* InGaSeTe (R3m), two-dimensional crystal, 2 monolayers: SCAN (remark: doubtful) ionization potential 5.41 eV
* MgZnBr4 (P2/m), sheet, 1 layer: PBE+D3 ionization potential 7.12 eV